DFT results

pristine α-Al2O3(1-102), O atom (bonded to H and C, and to Al of the surface; donating an H bond to O) of intact adsorbed EtOH, coverage 0.82 per nm² | HSE06 ΔSCF on r²SCAN+rVV10 geometries | binding energy E_b of the oxygen 1s level with respect to the vacuum level of the surface without adsorbates (calibrated to one measured line): 538.61 eV | ΔBE(O 1s) vs. the substrate peak: 2.70 eV
pristine MgO(100), surface O atom (bonded to 3 Mg, and to Al of the adsorbate; 0.3 Å above the adsorbate-free surface's top heavy atom) beside the adsorbed product of the step AlMe3 → AlMe2* + Me*, coverage 0.71 per nm² | PBEsol ΔSCF on r²SCAN+rVV10 geometries (remark: its lab check passed, but had no case like this; the product may have lower forms) | binding energy E_b of the oxygen 1s level with respect to the vacuum level of the surface without adsorbates (calibrated to one measured line): 534.41 eV | ΔBE(O 1s) vs. the substrate peak: 0.37 eV
hydroxylated (-111) surface of monoclinic HfO2 with 2.3 terminal and 2.3 bridging OH groups per nm², O atom (bonded to C) of intact adsorbed RuCpEt(CO)2, coverage 0.76 per nm² | HSE06 ΔSCF on r²SCAN+rVV10 geometries (remark: its lab check passed, but had no case like this) | binding energy E_b of the oxygen 1s level with respect to the vacuum level of the surface without adsorbates (calibrated to one measured line): 538.91 eV | ΔBE(O 1s) vs. the substrate peak: 3.71 eV
α-cristobalite SiO2(101) with 4.9 single silanols per nm², surface O atom (bonded to Si, and to Si of the adsorbate; accepting an H bond from O; 0.1 Å above the adsorbate-free surface's top heavy atom) beside the adsorbed product of the step O-SiH(NMe2)2* + O3 → O-Si(NMe2)2(OOOH)* (earlier: SiH(NMe2)3 binds at O-H and loses NMe2 as HNMe2), coverage 0.61 per nm² | HSE06 ΔSCF on r²SCAN+rVV10 geometries (remark: its lab check passed, but had no case like this; the product may have lower forms) | binding energy E_b of the oxygen 1s level with respect to the vacuum level of the surface without adsorbates (calibrated to one measured line): 538.13 eV | ΔBE(O 1s) vs. the substrate peak: 0.18 eV
(0001) face of hexagonal-phase La2O3 after hydroxylation, with OH at an areal density of 10.0 nm⁻², O atom (in C4H13N2OZr; bonded to H and Zr; accepting an H bond from O) of the adsorbed product of the step O-Zr(NMe2)3* + H2O → O-Zr(NMe2)2(OH)* + HNMe2 (earlier: Zr(NMe2)4 binds at O-H and loses NMe2 as HNMe2), coverage 0.83 per nm² | PBEsol ΔSCF on r²SCAN+rVV10 geometries (remark: its lab check passed, but had no case like this; one of several forms of this termination; the surface is metastable, as it has a lower form; the product may have lower forms; a little less sure, as it converged slowly) | binding energy E_b of the oxygen 1s level with respect to the vacuum level of the surface without adsorbates (calibrated to one measured line): 534.33 eV
hydroxylated wurtzite ZnO(10-10) with 3.0 terminal OH, 3.0 bridging OH and 3.0 H2O per nm², O atom (in C4H10AlO; bonded to C and Al; accepting an H bond from O) of the adsorbed product of the step O-H* + AlMe2(OiPr) → O-AlMe(OiPr)* + CH4, coverage 0.75 per nm² | HSE06 ΔSCF on r²SCAN+rVV10 geometries (remark: its lab check passed, but had no case like this; the product may have lower forms) | binding energy E_b of the oxygen 1s level with respect to the vacuum level of the surface without adsorbates (calibrated to one measured line): 535.83 eV | ΔBE(O 1s) vs. the substrate peak: 0.88 eV
AlN(0001) with OH (θ = 3/4) and H2O (θ = 1/4) coadsorbed on separate top-layer Al atoms, surface O atom (bonded to H and Al; accepting an H bond from N, donating an H bond to O; level with the adsorbate-free surface's top heavy atom) beside reacted HNMe2 (turned into C2H8N (with H from the slab, with no bond to the surface)), coverage 1.00 per nm² | r²SCAN ΔSCF on r²SCAN+rVV10 geometries (remark: its lab check passed, but had no case like this; the slab has an unscreened polarization field; the surface is metastable, as it has a lower form; the slab's own field lowers the top's lines by roughly 0.55 eV against the substrate's; other products may be lower) | binding energy E_b of the oxygen 1s level with respect to the vacuum level of the surface without adsorbates (calibrated to one measured line): 536.06 eV
monoclinic HfO2(010) between Mo(110) electrodes, added O atom (bonded to 2 Hf at 2.10 to 2.29 Å and 3 Mo at 2.19 to 2.27 Å; 1.5 Å outside the electrode's outer plane) at interstitial O (1.5 Å outside the electrode's outer plane) in a stack | LAK ΔSCF on r²SCAN geometries (remark: atoms' shifts narrowly missed their lab check; one small model of the interface; the oxide's binding energies are probably too high) | O 1s core-electron binding energy (CEBE) from the Fermi level, with one-line calibration to experiment: 531.21 eV
hydroxylated β-Ga2O3(010), with 5.8 terminal OH and 5.8 bridging OH per nm², surface O atom (bonded to H and Ga, and to Zr of the adsorbate; 0.3 Å below the adsorbate-free surface's top heavy atom) beside the adsorbed product of the step O-H* + Zr(NMe2)4 → O-Zr(NMe2)3* + HNMe2, coverage 0.73 per nm² | r²SCAN ΔSCF on r²SCAN+rVV10 geometries (remark: its lab check passed, but had no case like this; the product may have lower forms) | binding energy E_b of the oxygen 1s level with respect to the vacuum level of the surface without adsorbates (calibrated to one measured line): 537.07 eV | ΔBE(O 1s) vs. the substrate peak: 1.33 eV | O 1s CLS in the initial-state approximation, relative to the substrate peak: 0.51 eV | O 1s final-state shift vs. the substrate line: 0.82 eV
m-phase HfO2(010) film between TiN(001) contacts, O atom (bonded to 3 Hf at 2.08 to 2.16 Å and 1 Ti at 2.23 Å; 2.9 Å from the defect's centre; 2.2 Å into the monoclinic HfO2(010) from the electrode's outer plane) at an O vacancy (2.2 Å into the monoclinic HfO2(010) from the electrode's outer plane) in a stack | r²SCAN ΔSCF (remark: atoms' shifts narrowly missed their lab check; one small model of the interface; the stack has a lower, rebuilt form; the oxide's binding energies are probably too high) | O 1s core-electron binding energy (CEBE) from the Fermi level, with one-line calibration to experiment: 531.57 eV
β-Si3N4(0001) with 6.0 Si-H and 6.0 NH per nm², O atom (bonded to N of the surface) of reacted O3 (split into OH (with H from the slab, on Si), O (on Si) and O (on N)), coverage 0.67 per nm² | PBEsol ΔSCF on r²SCAN+rVV10 geometries (remark: its lab check passed, but had no case like this; other products may be lower; less sure, as electrons probably drifted into a level that the hole pulls down) | binding energy E_b of the oxygen 1s level with respect to the vacuum level of the surface without adsorbates (calibrated to one measured line): 536.83 eV
amorphous InGaZnO4 with a surface OH density of 6.9 nm⁻², surface O atom (bonded to Ga and In; 1.2 Å below the adsorbate-free surface's top heavy atom) beside the adsorbed product of the step O-H* + O-AlMe(OiPr)* → (O)2Al(OiPr)* + CH4 (earlier: AlMe2(OiPr) monomer binds at O-H and loses Me as CH4), coverage 0.86 per nm² | PBEsol ΔSCF on r²SCAN+rVV10 geometries (remark: its lab check passed, but had no case like this; one small patch, and a learned potential made the glass; the surface is metastable, as it has a lower form; the product may have lower forms) | binding energy E_b of the oxygen 1s level with respect to the vacuum level of the surface without adsorbates (calibrated to one measured line): 534.10 eV | ΔBE(O 1s) vs. the substrate peak: -0.55 eV